- the reaction Ru(acac)2(CO)2* → Ru(CH3C(O)CHC(CH2)O)(acac)(CO)2* + H* on Ru(0001), acac: acetylacetonate: harmonic transition-state theory on rev-vdW-DF2 (remark: this method missed its lab check on barriers) log10 k<sub>fwd</sub> (s⁻¹) at 200 °C 13.0, log10 k<sub>fwd</sub> (s⁻¹) at 300 °C 13.1, log10 k<sub>fwd</sub> (s⁻¹) at 400 °C 13.1, log10(k<sub>rev</sub>/s⁻¹) at 300 °C, per site at unit coverages -2.1, log10 of the reactive uptake coefficient per gas-surface collision at T = 300 °C 0.0
- gaseous GaCl(OH2), name: aquachlorogallium: ωB97X-D3(BJ) Ga–Cl separation 2.276 angstrom, Ga–O separation 2.492 angstrom, θ(Cl–Ga–O) 79 °
- gas-phase reaction SeEtCl → SeCl + Et: a collision-limit estimate on CCSD(T)//PBE0-D3(BJ) (remark: not checked against measurements) log₁₀ of the upper-bound high-pressure-limit rate coefficient in s⁻¹ at 200 °C -10.1, log₁₀ of the upper-bound high-pressure-limit rate coefficient in s⁻¹ at 300 °C -5.1, log₁₀ of the upper-bound high-pressure-limit rate coefficient in s⁻¹ at 400 °C -1.6
- a-InGaZnO<sub>4</sub> model prepared by cooling at 270 K/ps, In atom (bonded to 5 O and 1 H; to 6 O without the defect; 2.02 Å from the defect) at an O vacancy holding one H (charge -1; as H on metal; the missing O was bonded to 2 In and 1 Ga; nearest metals Zn at 1.5 Å, In at 1.9 Å, Zn at 2.1 Å, Zn at 2.6 Å and Ga at 3.0 Å): r2SCAN (remark: such values missed their lab check, which had only other elements; a learned potential made the glass; metals trap two of the electrons, and in HSE06 such forms are almost never as stable as charge +1; includes a lasting rearrangement of the glass) ¹¹⁵In NMR quadrupolar coupling parameter C_Q 190 MHz, quadrupolar asymmetry 0.71
- Ir(111) with adsorbed CH<sub>3</sub>CH<sub>2</sub>C(O)CHCHCHCH: rev-vdW-DF2 shortest interfacial C–Ir bond, adsorbate C to surface Ir 2.00 angstrom, shortest interfacial O–Ir bond, adsorbate O to surface Ir 2.12 angstrom, longest C-C bond length in the adsorbate 1.52 angstrom, adsorbate C–O bond length 1.27 angstrom
- alpha-quartz silica (space group P3<sub>2</sub>21), K–C complex (K<sub>i</sub>–C<sub>Si</sub>), charge +1: r2SCAN (remark: such values missed their lab check) O 1s XPS binding energy shift from the pristine host (initial-state approximation, one atom 3.1 Å away from the defect center) 1.03 eV, O 1s XPS binding energy shift from the pristine host (initial-state approximation, one atom 3.2 Å away from the defect center) 0.88 eV, Si 2p XPS binding energy shift from the pristine host (initial-state approximation, one atom 3.5 Å away from the defect center) 0.95 eV, Si 2p XPS binding energy shift from the pristine host (initial-state approximation, one atom 3.6 Å away from the defect center) 0.89 eV, initial-state O 1s core-level shift (CLS) in binding energy vs. pristine bulk, mean over 2 atoms 3.8 Å from the defect centre 1.17 eV, Si 2p XPS binding energy shift from the pristine host (initial-state approximation, one atom 4.5 Å away from the defect center) 1.09 eV
- N-substituted o-HfO<sub>2</sub> (Pca2₁, polar) with N on 3.12% of anion sites and compensating vacancies on 1.56% of O sites, (001) film at +2% biaxial strain, Hf32O61N2 cell, single domain, axis 1 the long one and 3 along the polarization as counted from fluorite: PBEsol (remark: not checked against measurements) stiffness tensor element c<sub>11</sub> 286 GPa, stiffness tensor element c<sub>22</sub> 367 GPa, stiffness tensor element c<sub>33</sub> 363 GPa, stiffness tensor element c<sub>23</sub> 114 GPa, stiffness tensor element c<sub>13</sub> 85 GPa, stiffness tensor element c<sub>12</sub> 92 GPa
- bare Mo(110) versus dried amorphous SiO2, with strained, exposed Si and 1.4 free OH per nm², initial uptake of MoCl5 after the inhibitor aniline (100 Pa; a layer with a one-molecule gap in each cell wherever it stays), precursor at 10 Pa: transition-state theory on rev-vdW-DF2//r2SCAN+rVV10 (no better than guessing on published processes) (remark: this method missed its lab check on sticking probabilities; first steps on ideal surfaces, not a film's selectivity; one patch of a glass that a learned potential made; the slab has a lower form; this approach missed its lab check on selectivity; uptake on Mo(110) may be too high; uptake on dried SiO2 is rough) log10 of the uptake rate on Mo(110) over that on dried SiO2 (250 °C) 0.0, log10 of the uptake rate on Mo(110) over that on dried SiO2 (400 °C) 0.0
- [CH3][N]1[SiH]2[N]([CH3])[C]12[CH3] adsorbed on Co(0001): detailed balance with unit sticking on rev-vdW-DF2 (remark: this method missed its lab check on binding energies; some starts fell apart, so it may be short-lived) log10(k<sub>d</sub>/s⁻¹) for desorption at 200 °C -18.1, log10(k<sub>d</sub>/s⁻¹) for desorption at 300 °C -11.9, log10(k<sub>d</sub>/s⁻¹) for desorption at 400 °C -7.6
- glassy Ga<sub>2</sub>O<sub>3</sub>, Ga atom (bonded to 4 O; 3.79 Å from the defect) at an O vacancy holding two H (charge 0; as two H on metals; the missing O was bonded to 3 Ga; nearest metals Ga at 1.8 Å, Ga at 1.8 Å, Ga at 2.5 Å, Ga at 3.1 Å and Ga at 3.5 Å): r2SCAN (remark: not checked against measurements; a learned potential made the glass; with the core hole its sign may differ) ΔE<sub>B</sub>(Ga 1s, initial state) with respect to the pristine-film Ga average 0.20 eV, Ga 1s BE shift (initial state only, same atom, defective minus pristine) 0.10 eV
- gaseous Sr(OH)2, name: dihydroxostrontium: ωB97X-D3(BJ) ZPE 0.668 eV, min. harmonic vib. freq. 68 cm^-1, highest harmonic vibrational frequency 3981 cm^-1
- beta-silicon nitride, interstitial H, charge -1, Cs symmetry, local vibrational mode: the 3rd highest of 3, a bend or wag of H across its bonds to Si and Si: RPBE at r2SCAN's lattice harmonic vibrational wavenumber 1416 cm^-1
- gaseous AlBr2, name: aluminium dibromide: binary-encounter-Bethe (BEB) theory on Hartree-Fock orbitals with an ωB97M-V threshold (remark: not checked against measurements) total electron ionization (EI) cross-section maximum 11.0 Å², position of the maximum in the electron ionisation cross-section 58 eV
- gas-phase reaction CH3CHCCCH2 → CH2CCCCH2 + H2: ωB97M(2)//PBE0-D3(BJ) (remark: not checked against measurements) enthalpy of reaction at 298 K 164.3 kJ/mol
- the gas-phase ion-pair formation e⁻ + Rh(SiH3) → Rh⁺ + SiH3⁻ + e⁻: ωB97M-V//ωB97X-D3(BJ) (remark: not checked against measurements; an atom's spin-orbit lowering may be too small) 0 K thermochemical threshold energy 8.58 eV
- sinoite (disilicon dinitride oxide), F dopant on an O site, in its lowest form at each charge: HSE06 (remark: not checked against measurements) lowest principal value of the elastic dipole tensor for q = -1, E<sub>F</sub> = E<sub>VBM</sub> (positive = expansive) -10.5 eV, P<sub>2</sub> (principal elastic dipole components ordered P<sub>1</sub> ≤ P<sub>2</sub> ≤ P<sub>3</sub>, positive = expansive), q = -1, E<sub>F</sub> = E<sub>VBM</sub> -2.1 eV, elastic dipole tensor, max. principal value (q = -1, E<sub>F</sub> at VBM, > 0 for expansion) 1.3 eV